{"formula": "IrPtGeSi", "sg": "Pm", "xc": "PBE", "V/N [A^3/atom]": 16}
{"formula": "ordered Ga0.8Al0.2P", "sg": "Imm2", "xc": "PBEsol", "calculated band-gap energy [eV]": 1.5}